DFT results

We ran r²SCAN+rVV10 with spin–orbit coupling on O_S in free-standing monolayer 1T-PtS2 (remark: such values missed their lab check) and found that its acceptor level (0/-1) above E_v is 2.28 eV, its acceptor level (0/-1) below E_c is -0.26 eV and its defect level ε(0/-1) with respect to the vacuum level is -4.32 eV.
We ran dielectric-dependent range-separated hybrid r²SCAN on substitutional Cr–Se vacancy complex, with Cr at the W site, in freestanding monolayer 2H-WSe2 (remark: such values missed their lab check) and found that its donor level (+1/0) above E_v is 0.25 eV, its donor level (+1/0) below E_c is 2.33 eV, its defect level ε(+1/0) with respect to the vacuum level is -5.52 eV, its acceptor level (0/-1) above E_v is 1.22 eV, its acceptor level (0/-1) below E_c is 1.35 eV and its defect level ε(0/-1) with respect to the vacuum level is -4.54 eV.
We ran DD-r²SCAN on the Ir_{i} defect in sapphire (aluminum(III) oxide) (total spin moment of 1 μB in the 0 charge state and 0 μB in the -1 charge state, with a metastable structure in the 0 charge state) (remark: one charge is never the lowest (negative U)) and found that its acceptor level (0/-1) above E_v is 6.35 eV and its acceptor level (0/-1) below E_c is 3.80 eV.
When the La_{Si} defect in zirconium(IV) silicate (ZrSiO4) [I41/amd, No. 141] is calculated with r²SCAN with HSE06 band edges + a polaron self-interaction correction (remark: less sure for a partly filled d or f shell; a charge may not be stable; the host's gap may be too narrow; this method missed its lab check), the acceptor level (0/-1) above E_v is 2.18 eV and the acceptor level (0/-1) below E_c is 4.27 eV.
We ran DD-r²SCAN on the Vac_{Si} defect in α-quartz silicon(IV) oxide [P3221, No. 154] (total spin moment of 0 μB in the 0 charge state and 1 μB in the -1 charge state, with a metastable structure in the -1 charge state) (remark: one charge is never the lowest (negative U)) and found that its acceptor level (0/-1) above E_v is 5.87 eV and its acceptor level (0/-1) below E_c is 4.71 eV.
When interstitial Mo in B4C [Cm] is calculated with DD-RSH-CAM (remark: a lower state may be missing; less sure for a partly filled d or f shell; this method missed its lab check), the double acceptor level (-1/-2) above E_v is 3.12 eV and the double acceptor level (-1/-2) below E_c is 0.90 eV.
When the B_{Hf} defect in m-hafnium(IV) oxide is calculated with r²SCAN with HSE06 band edges + a polaron self-interaction correction (remark: the host's gap may be too narrow; the carriers probably lie mostly on the host's atoms; this method missed its lab check), the acceptor level (0/-1) above E_v is 1.14 eV and the acceptor level (0/-1) below E_c is 4.54 eV.
We ran HSE06 on the Ir_{Si} defect in 3C-carborundum [F-43m, No. 216] (most stable configuration of each charge state) (remark: not checked against measurements) and found that its donor level (+1/0) above E_v is 1.86 eV, its pressure derivative of the (+1/0) level position above the valence-band maximum is 3 meV/GPa and its pressure coefficient of E_C − ε(+1/0) is -6 meV/GPa.